DFT results

Formula	Case	Method	Remark	Result
methylated amorphous SiO2 as a model for SiOCH, with 2.8 Si–CH3 nm⁻² and 1.4 OH nm⁻²	inhibitor layer of trichloro(propyl)silane (bound by Si(nPr)Cl3 + H* → SiC3H7Cl2* + HCl), simulation cell cross-section 1.45 nm²	rev-vdW-DF2//r2SCAN+rVV10	r2SCAN+rVV10 missed its lab check on layers' densities and losses; another form might fill its gaps; one patch of a glass that a learned potential made; the slab may have a lower form; this layer may not form	reaction energy per added molecule (from 0 to 0.7 per nm²) -0.62 eV; reaction energy per added molecule (from 0.7 to 1.4 per nm²) 0.67 eV
bare rutile SnO2(110)	ordered monolayer of the phosphonic acid C18H39O3P (R-PO(OH)2 → RPO3H* + H*, R = octadecyl, H* on a surface anion)	r2SCAN+rVV10 on rev-vdW-DF2 geometries	not checked against measurements; sensitive to the slab's thickness; a small difference, which magnifies errors; at one density or more, a proton has passed between the heads, so the equation gives their average form; at one density or more, protons moved, so the layer isn't quite the equation's product	reaction energy per added molecule (on going from 2.33 to 3.11 per nm², negative if favourable) -3.6 eV